Calculated properties

decomposition of surface-bound MoO$_{2}$I$_{2}$ to surface-bound MoOI$_{2}$ and O on Mo(321) with 10.8 coadsorbed H atoms per nm², 1.11 nm² of surface per periodic cell
functional: RPBE//rev-vdW-DF2
remark: the layer rearranges into a higher form than its reference, and a lower one may exist; it may split as it lands
E$_{a}$ from the adsorbed reactant: 0.41 eV

reaction RuCp2* → Ru(Cp)* + (Cp)* on Al-terminated RuAl(100) precovered with 2.5 (Cp) per nm², 1.61 nm² of surface per periodic cell
functional: RPBE//rev-vdW-DF2
remark: only an estimate, as no saddle converged; the reactant is unbound in this method, so this means little
E$_{a}$ from the adsorbed reactant: 3.54 eV

reaction Hf(cyclo[CCHCHCHCH])(CH3)2(Cp)* → Hf(CH3)2(Cp)* + cyclo[CCHCHCHCH]* on Hf/N-terminated HfN(100)
functional: rev-vdW-DF2
remark: this method missed its lab check; a much lower path may exist
E$_{a}$ from the adsorbed reactant: 2.39 eV

Co(acac)3(ad) → Co(CH$_{3}$C(O)CHC(CH$_{2}$)O)(acac)2(ad) + H(ad) at the cobalt (0001) surface, acac: acetylacetonate
functional: optB88-vdW//rev-vdW-DF2
remark: the same calculation in rev-vdW-DF2 missed its lab check; close to its periodic image, so may depend on the cell's size; the barrier may be far too high, as the path may not begin at the reactant's lowest pose; it probably has a faster way to split
E$_{a}$ from the adsorbed reactant: 0.68 eV
transition-state energy referenced to the vapor-phase reactant: -1.87 eV

the reaction Al(CH3)3* → Al(CH3)2* + CH3* on Ru(0001) precovered with 5.9 Cl per nm², 1.02 nm² cell
functional: RPBE//rev-vdW-DF2
remark: the reactant is unbound in this method, so this means little
E$_{a}$ from the adsorbed reactant: 0.08 eV

the reaction CH3NC(CH2)NCH2* → CH3NC(CH2)N* + CH2* on Al/Cu-terminated η2-CuAl(001) (axes b < c < a)
functional: RPBE//rev-vdW-DF2
E$_{a}$ from the adsorbed reactant: 1.51 eV

dissociation of adsorbed AlBrCl into AlBr* and Cl* on Al-terminated ZrAl$_{3}$(110) (D0₂₃ structure)
functional: optB88-vdW//rev-vdW-DF2
remark: the same calculation in rev-vdW-DF2 missed its lab check
E$_{a}$ from the adsorbed reactant: 0.28 eV

the reaction HCHO* → CH2* + O* on Rh(111) precovered with 11.9 F per nm², 1.01 nm² cell
functional: rev-vdW-DF2
remark: this method missed its lab check on clean surfaces' barriers; the barrier may be too high, as the path starts above the reactants' lowest state; the layer rearranges into a higher form than its reference, and a lower one may exist
E$_{a}$ from the adsorbed reactant: 3.08 eV
reverse activation energy relative to the separately adsorbed products: 2.04 eV
transition-state energy referenced to the vapor-phase reactant: 1.86 eV
transition-state destabilisation relative to the clean surface, both energies referenced to the gas (positive = less stable): 1.89 eV

reaction Co(tmeda)Cl2* → Co(CH3N(CH3)CH2CHN(CH3)CH3)Cl2* + H* on Co/Si-terminated CoSi2(110), tmeda: tetramethylethylenediamine
functional: optB88-vdW//rev-vdW-DF2
remark: the same calculation in rev-vdW-DF2 missed its lab check; a much lower path may exist; further bonds break past the saddle
E$_{a}$ from the adsorbed reactant: 1.14 eV
transition-state energy referenced to the vapor-phase reactant: -1.29 eV

reaction Ni(EtCp)* → Ni(cyclo[C(CHCH3)CHCHCHCH])* + H* on Ni/Si-terminated NiSi(010) (axes b < a < c)
functional: optB88-vdW//rev-vdW-DF2
remark: the same calculation in rev-vdW-DF2 missed its lab check; the barrier may be too low, as DFT didn't follow the whole path
E$_{a}$ from the adsorbed reactant: 0.70 eV

dissociation of adsorbed CH$_{3}$CH$_{2}$I into CH$_{3}$CHI* and H* on Ir(111) bearing 1.9 hexafluoroacetylacetonate per nm², 1.61 nm² cell, hfac: hexafluoroacetylacetonate
functional: optB88-vdW//rev-vdW-DF2
remark: the same calculation in rev-vdW-DF2 missed its lab check on clean surfaces' barriers
E$_{a}$ from the adsorbed reactant: 0.87 eV
reverse activation energy relative to the separately adsorbed products: 0.61 eV

the reaction Al(CH3)2Cl* → Al(CH3)Cl* + CH3* on Al/Ni-terminated NiAl(110) precovered with 1.2 iPr-dad per nm², 1.64 nm² cell, iPr-dad: 1,4-diisopropyl-1,4-diazabutadiene
functional: RPBE//rev-vdW-DF2
remark: the reactant is unbound in this method, so this means little
E$_{a}$ from the adsorbed reactant: 0.47 eV

the reaction Ni(iPr-dad)2* → Ni(iPr-dad)* + iPr-dad* on Al-terminated Ni2Al3(10-11), iPr-dad: 1,4-diisopropyl-1,4-diazabutadiene
functional: r²SCAN+rVV10//rev-vdW-DF2
remark: the same calculation in rev-vdW-DF2 missed its lab check; may include the slab's own magnetism; the path may rise further; only an estimate, as no saddle converged
E$_{a}$ from the adsorbed reactant: 0.95 eV
transition-state energy referenced to the vapor-phase reactant: -1.73 eV

the reaction Sc(Me-amd)Cp2* → Sc(CH3NC(CH3)NCH2)Cp2* + H* on Al/Sc-terminated Al3Sc(111) precovered with 10.3 Sc per nm², 2.03 nm² cell, Me-amd: N,N'-dimethylacetamidinate
functional: RPBE//rev-vdW-DF2
remark: the program warned about an electronic state; an adsorbate's ring lies on the surface, and has nearly left its metal; an adsorbed state may be short-lived; it may split as it lands; further bonds break past the saddle
E$_{a}$ from the adsorbed reactant: 0.16 eV

splitting of surface-bound CH$_{3}$C(CH$_{3}$)CH$_{3}$ into adsorbed CH$_{3}$C(CH$_{2}$)CH$_{3}$ and one hydrogen adatom on the silicon-terminated (112) face of tetragonal WSi$_{2}$ precovered with 7.2 nitrogen atoms per square nanometer, 1.24 nm² of surface per periodic cell
functional: r²SCAN+rVV10//rev-vdW-DF2
remark: the same calculation in rev-vdW-DF2 missed its lab check on clean surfaces' barriers; the surface itself rearranges
E$_{a}$ from the adsorbed reactant: 1.86 eV
reverse activation energy relative to the separately adsorbed products: 1.50 eV
transition-state destabilisation relative to the clean surface, both energies referenced to the gas (positive = less stable): -0.02 eV

dissociation of adsorbed MoF into adsorbed Mo and F on Si-terminated Mo$_{3}$Si(110) precovered with 14.8 Si per nm², 1.35 nm² of surface per periodic cell
functional: optB88-vdW//rev-vdW-DF2
remark: the same calculation in rev-vdW-DF2 missed its lab check on clean surfaces' barriers; the surface itself rearranges; the layer has a lower arrangement that the search missed; the barrier may be too high, as the path starts above the reactants' lowest state; the saddle has no imaginary mode on a rigid slab; a lower path, on which other bonds change too, may exist
E$_{a}$ from the adsorbed reactant: 0.78 eV

the reaction MoOCl* → MoCl* + O* on Mo/Si-terminated tetragonal MoSi2(110)
functional: r²SCAN+rVV10//rev-vdW-DF2
remark: the same calculation in rev-vdW-DF2 missed its lab check; the saddle has no imaginary mode on a rigid slab
E$_{a}$ from the adsorbed reactant: 1.46 eV

Si$_{2}$Cl$_{6}$* scission to SiCl$_{2}$SiCl$_{3}$* + Cl* over Ni-terminated δ-phase Ni$_{2}$Si (100) (lattice axes b < a < c) carrying 1.9 preadsorbed PF$_{3}$ per nm², 1.05 nm² of surface per periodic cell
functional: rev-vdW-DF2
remark: this method missed its lab check on clean surfaces' barriers
E$_{a}$ from the adsorbed reactant: 0.35 eV

reaction Ti(CH3)(Cp)* → Ti(Cp)* + CH3* on Si/Ti-terminated C54-TiSi2(131) (axes a < b < c)
functional: rev-vdW-DF2
remark: this method missed its lab check
E$_{a}$ from the adsorbed reactant: 1.04 eV

reaction Ru(chd)(CO)3* → Ru(cyclo[CH2CHCHCHCHCH])(CO)3* + H* on Ru/Si-terminated CsCl-type RuSi(110), chd: 1,3-cyclohexadiene
functional: RPBE//rev-vdW-DF2
remark: the barrier may be too low, as DFT didn't follow the whole path; the barrier may be far too high, as the path may not begin at the reactant's lowest pose; the reactant is unbound in this method, so this means little
E$_{a}$ from the adsorbed reactant: 1.27 eV

the reaction C2H2* → 2 CH* on Al-terminated θ-CuAl2(001) precovered with 5.5 N per nm², 1.46 nm² cell
functional: RPBE//rev-vdW-DF2
remark: the surface itself rearranges; the layer rearranges into a higher form than its reference, and a lower one may exist; an adsorbed state may be short-lived; the barrier may be too high, as the path starts above the reactants' lowest state
E$_{a}$ from the adsorbed reactant: 1.14 eV

SiClF* dissociation to SiCl* + F* over Si-terminated HfSi(210) (lattice constants b < c < a)
functional: r²SCAN+rVV10//rev-vdW-DF2
remark: the same calculation in rev-vdW-DF2 missed its lab check
E$_{a}$ from the adsorbed reactant: 0.61 eV